With transition-state theory on optB88-vdW//r2SCAN+rVV10, we obtain for the reaction O-H* + Mo(C6H6)2 → O-Mo(C6H6)(C6H6·H)* at a full inhibitor layer of bis(dimethylamino)dimethylsilane (bound by SiMe2(NMe2)2 + H* → SiC4H12N* + C2H7N; 2.1 per nm²), less one molecule per cell, on a-SiO2 (4.1 OH/nm²) (1.45 nm² cell, gas at 10 Pa) (remark: not checked against measurements; a spectator ligand has slipped on or left its metal; one patch of a glass that a learned potential made; the reference layer relaxed to a lower form; the slab has a lower form; with estimated vibrations) a Arrhenius activation energy of the reaction from the adsorbed state (250 °C) of 1.72 eV, a log10 of the rate constant of the reaction from the adsorbed state in s⁻¹ (250 °C) of -4.6 and a log10 of the reverse rate constant in s⁻¹ (250 °C) of -0.8.
Calculations on the reaction H2 → H* + H* on W(110), with half a layer of O in threefold hollows (2×1) (1.13 nm² cell, gas at 10 Pa) with transition-state theory on optB88-vdW//r2SCAN+rVV10 (remark: r2SCAN+rVV10 missed its lab check on barriers; the saddle may be that of another motion; with estimated vibrations) yield a Arrhenius activation energy of the reaction from the adsorbed state (250 °C) of 0.12 eV, a log10 of the rate constant of the reaction from the adsorbed state in s⁻¹ (250 °C) of 9.3, a log10 of the reverse rate constant in s⁻¹ (250 °C) of 5.8 and a log10 of the reaction probability per collision (250 °C) of -2.4.
With transition-state theory on rev-vdW-DF2//r2SCAN+rVV10, we obtain for the reaction Si(nBu)(OH)3 → C4H11O3Si* + H* (by O-H scission, opening one of the surface's Si-N bonds; Si(nBu)(OH)3 = butyltrihydroxysilane) on amorphous Si3N4 with 4.3 NH2 and 4.3 NH per nm² (1.16 nm² cell, gas at 10 Pa) (remark: this method missed its lab check on sticking probabilities; crowded by its periodic images; its edge-sharing tetrahedra may be unusually reactive; one patch of a glass that a learned potential made; the slab has a lower form) a Arrhenius activation energy of the reaction from the adsorbed state (250 °C) of 0.95 eV, a log10 of the rate constant of the reaction from the adsorbed state in s⁻¹ (250 °C) of 3.2, a log10 of the reverse rate constant in s⁻¹ (250 °C) of -1.3 and a log10 of the forward rate per site in s⁻¹, ignoring the reverse reaction (250 °C) of -1.0.
With transition-state theory on r2SCAN+rVV10, we obtain for the reaction O-H* + MoCl5 → O-MoCl4* + HCl at a full inhibitor layer of trimethoxy(propyl)silane (bound by Si(nPr)(OMe)3 + H* → SiC5H13O2* + CH4O; 2.0 per nm²) on a-TiO2 (4.1 OH/nm²) (1.46 nm² cell, gas at 10 Pa) (remark: not checked against measurements; from a constrained structure, not a true saddle; one patch of a glass that a learned potential made; with estimated vibrations) a Arrhenius activation energy of the reaction from the adsorbed state (400 °C) of 0.86 eV, a log10 of the prefactor of the reaction from the adsorbed state in s⁻¹ (400 °C) of 11.2, a log10 of the rate constant of the reaction from the adsorbed state in s⁻¹ (400 °C) of 4.7 and a log10 of the reaction probability per collision (400 °C) of -7.0.